| compound | symmetry | system | method | remark | result |
|---|---|---|---|---|---|
| Cd₃Mg₃Se₂Te₄ | P3m1, trigonal | (0001) biaxial strain, ε = +0.5% | DFT-r2SCAN | - | lowest optical phonon at the zone centre (negative if imaginary) 21.01 cm⁻¹; mean electronic relative permittivity 5.852; long-wavelength refractive index (mean over directions) 2.419 |
| MoKCs₂BrF₅ | I4mm, tetragonal | (001) biaxial strain, ε = +1.5% | CHGNet 0.3.0+D3(BJ) (machine-learned potential) | - | volume 23.9 Å³/atom |
| Mn2GaGe | Fm-3m | - | DFT-r2SCAN | - | density of states within about 0.2 eV of the Fermi level 0.795 states/eV per atom; mean Fermi velocity 4.326 10⁵ m/s; spin polarisation near the Fermi level -50.36 %; largest spin moment on one atom 3.580 μB |
| ZnLa₂Ca | P4mm, tetragonal | - | DFT (LDA) | doubtful: it includes the strain energy of another functional's geometry | energy of formation -0.07 eV/atom |
| MoC | Cmcm, orthorhombic | P = 12 GPa | DFT (LDA) | - | density of states within about 0.2 eV of the Fermi level 0.449 states/eV per atom; mean Fermi velocity 6.186 10⁵ m/s |
| HgBa₂O₃ | R-3m, rhombohedral | - | MACE-MPA-0 (machine-learned potential) | - | energy of formation -2.02 eV/atom |
| SrLa2Se2F4 | I4/mmm | - | DFT-r2SCAN | - | hole mass (harmonic mean over directions) 0.570 m_e |
| AlCu₂Mo | P2/m, monoclinic | with the lattice vectors of TiCu₂Al | DFT-r2SCAN | doubtful | mean Fermi velocity 3.524 10⁵ m/s |